We ran DFT (PBEsol) on a (100)-oriented CsGaSe2 surface (C2/c) (thickness t = 10.5 Å) and found that its EA is 2.8 eV.

We ran r2SCAN meta-GGA on the (11-20) surface of 2H-BaNiO3 (P63/mmc) (8.4 Å film) and found that its EA is 4.2 eV.

We ran vdW-DF2 on a sheet of RhPCl2 (P3m1) (1 layer) (remark: doubtful) and found that its EA is 5.9 eV.

We ran HISS on a (100)-oriented GaMgNO surface (Pca2_1) (thickness t = 8.4 Å) and found that its EA is 2.6 eV.

When the (100) surface of Ba4SbI5 (C2/m) (10.1 Å film) is calculated with HSE06 hybrid DFT, the EA is 2.3 eV.

When a 2D sheet of Bi2F8Ni is calculated with LDA+U, the EA is 4.9 eV.

When a (11-20)-oriented AsB2InP2 surface (P3m1) (thickness t = 3.5 Å) is calculated with SCAN+rVV10, the EA is 4.2 eV.

When the (0001) surface of corundum-type In2O3 (R-3c) (7.3 Å film) is calculated with HSE06 hybrid DFT, the EA is 4.2 eV. Experiment gives In2O3 (Ia-3) an electron affinity of 4.45 eV.

We ran DFT-LDA on a 2D sheet of GeO6Pd2 and found that its EA is 6.5 eV.

We ran HSE06 hybrid DFT on a (11-20)-oriented ClHOSr surface (P6_3mc) (thickness t = 10.3 Å) and found that its EA is 1.2 eV.

When the (010) surface of MgCd2SSe2 (Imm2) (12.6 Å film) is calculated with HSE06 hybrid DFT, the EA is 4.0 eV.

We ran r²SCAN+rVV10 on the (11-20) surface of KBiSSe (R3m) (4.2 Å film) and found that its EA is 2.1 eV.

We ran PBEsol+D3(BJ) on the (010) surface of GaAl2As3 (Cmc21) (10.4 Å film) and found that its EA is 3.8 eV.

We ran HSE06 hybrid DFT on a (11-20)-oriented AsInTeZn surface (R3m) (thickness t = 8.6 Å) and found that its EA is 3.8 eV.

We ran HSE06+D3(BJ) on a sheet of HfSSe (C2/m) (2 layers) and found that its EA is 5.0 eV.

We ran HSE06 hybrid DFT on a (11-20)-oriented ordered Mg0.25Cd0.25Zn0.5Te surface (R3m) (thickness t = 4.4 Å) and found that its EA is 2.9 eV.